Calculated properties

crystal & symmetry & system & functional & average distance between the defect C atom and 2 neighboring N atoms [Å] \\
\hline
h-BN & P63/mmc & Al on B's site next to C on B's site, at the measured lattice, charge 0, C1 symmetry & HSE06 & 1.386 \\